## Os2USi2(112) slab (No. 139)
DFT (r2SCAN) results
work function: 4.24 eV

## Ni8Co15B6 (No. 225)
DFT (r2SCAN) results
magnetic moment: 0.90 μB/atom

## Mg2PoTe (No. 156)
DFT (r2SCAN) results
volume: 35.3 Å³/atom

## InNi6SbH2 (No. 225), non-spin-polarized
DFT (r2SCAN) results
calculated band gap: 0.00 eV